First-principles data

r²SCAN gives Pd at the Σ11 (332)[1-10] symmetric tilt grain boundary of fcc Cu (one solute atom per 1.20 nm²) (remark: not checked against measurements) a free-surface segregation energy from a substitutional site in bulk Cu (negative if bound) (solute left where the cleavage finds it) of -0.13 eV.